Crystal	System	Theory	Remark	Vacuum potential energy step change from the unmodified surface, relative to the deep-slab potential [eV]
S-substituted amorphous Al2O3 (7.2 O/nm² replaced, initially bare surface)	1.11 nm² surface cell	HSE06//r²SCAN+rVV10	a rebuilt layer, which a real surface needn't reach; one patch of a glass that a learned potential made	1.06
Si(100)-(2×1), with one H on each dimer atom, after adsorbing 5.1 HF per nm²	1.18 nm² cell	HSE06//r²SCAN+rVV10	a rebuilt layer, which a real surface needn't reach; r2SCAN+rVV10 missed its lab check on level shifts	0.80